DFT results

Formula	Space group	Case	Theory	Remark	Effective mass of electrons [m_0]	lab value
BaAlBO3F2	P-62c, #190	+1.5% [0001] uniaxial strain	PBEsol	-	0.45	-
rock-salt barium selenide	Fm-3m, #225	+3.6% [111] uniaxial strain	r²SCAN	-	0.42	-
Al5B2P7	Imm2, #44	-1.5% biaxial strain parallel to (001)	PBEsol	-	0.39	-
H4MnO2Br2	C2/m, #12	+3% strain along [010], no Poisson relaxation	PBEsol	not the ground state; doubtful	1.98	-
alpha-Ga4GeO8	C2/m, #12	at p = 6 GPa	PBE	-	0.26	-
KNaPdH4 (potassium sodium palladium hydride)	I-4m2, #119	-	LDA	-	0.62	-
Sc2In3GaN6 (scandium indium gallium nitride)	Cm, #8	-1.2% biaxial strain parallel to (001)	LDA	-	0.24	-
PbCd4S4Se	I-4m2, #119	-1.5% biaxial strain parallel to (100)	LDA	-	0.20	-
SiWO5	I4mm, #107	at p = 8 GPa	PBEsol	doubtful	1.02	-
MoWS4	C2/m	+0.5% biaxial strain in the (100) plane	PBE+D3(BJ)	doubtful	0.59	-
Ge6SeTe5	Cm, #8	+2% biaxial strain parallel to (001)	SCAN	-	0.21	-
Au8O3S	P-42m, #111	+0.8% biaxial strain parallel to (001)	LDA	-	0.61	-
beta-quartz silica	-	-1.2% biaxial strain parallel to (11-20)	PBE	-	0.78	SiO2 (amorphous): electron mass = 0.5 m_e (film, tunnelling effective mass, thermally grown thin oxide, Fowler-Nordheim tunnelling)
GeSi4C5	I-4m2	+1.6% biaxial strain in the (001) plane	PBE	-	0.34	-
Sc2NAs	P3m1	-	PBEsol	-	1.00	-
InAl2P2As	P3m1	+1.12% shear strain between [1-100] and [11-20]	LDA	doubtful	0.34	-
HZO	P-4m2, #115	-	PBE	-	0.89	-
GeSn2SSe2	P3m1, #156	-	r2SCAN+rVV10	doubtful: the gap is so narrow that the bands may be inverted	0.14	-
CaCdZn2O4 (calcium cadmium zinc oxide)	Amm2, #38	-	r²SCAN	-	0.24	-
Hf4ZrSe10 (hafnium zirconium selenide)	P-3m1, #164	+2.4% biaxial strain parallel to (0001), zero out-of-plane strain	PBE+D3(BJ)	-	0.57	-
tantalum pentoxide	Pmm2, #25	-3% biaxial strain parallel to (001)	PBE	-	0.59	-
Y2GeSiO7	Cm	-	WC	-	0.48	-
karrooite (magnesium dititanate)	Cmcm, #63	+2% biaxial strain parallel to (100), zero out-of-plane strain	PBE	doubtful	1.88	-
InGa2Al3N6 (indium gallium aluminum nitride)	Cm, #8	-	PBE+D3	-	0.23	-